First-principles data

| formula | case | functional | average Born dynamical charge of Ga transverse to the c axis [e] | mean transverse (Born) effective charge Z*_T of Ga for displacement and polarization along c [e] | average Born dynamical charge of Ge transverse to the c axis [e] | mean transverse (Born) effective charge Z*_T of Ge for displacement and polarization along c [e] | average Born dynamical charge of Be transverse to the c axis [e] | mean transverse (Born) effective charge Z*_T of Be for displacement and polarization along c [e] |
|---|---|---|---|---|---|---|---|---|
| wz-GaN:Be,Ge with 12.5% Be and 12.5% Ge as percentages of all cation sites | stress-free, one quasi-random Ga36Be6Ge6N48 cell | r²SCAN+rVV10 | 2.63 | 2.76 | 3.09 | 3.28 | 1.85 | 1.93 |